First-principles data

* substitutional C on an O site with added H near the amorphous Al2O3/amorphous In3GaZn2O8 interface, in the amorphous Al2O3, 0.3 Å away from interface 1: HSE (remark: one site in one model; the glass itself may hold the carrier; the passivant doesn't stay bonded at the defect; includes a wider rearrangement of the stack; an unsure charge correction; this method missed its lab check) thermodynamic transition level ε(+7/+5) relative to the valence band maximum of amorphous In3GaZn2O8 2.24 eV
* N on O's site near the interface of amorphous HfO2 on amorphous In3GaZn2O8, 6.4 Å into the amorphous In3GaZn2O8 from interface 1: TASK (remark: one site in one model; a metastable level in HSE06; the glass itself may hold the carrier; includes a wider rearrangement of the stack; the same calculation in HSE06 missed its lab check) thermodynamic transition level ε(+3/+2) relative to the valence band maximum of amorphous In3GaZn2O8 0.58 eV